First-principles data

HISS predicts that an O vacancy with added F near the interface of Al2O3 on GaN(0001) (4.8 Å into the amorphous Al2O3 from interface 1, the Ga face, (0001), of GaN against Al2O3) (remark: one site in one model; shallow levels aren't counted) has a stable charge state across the GaN band gap of 1 e.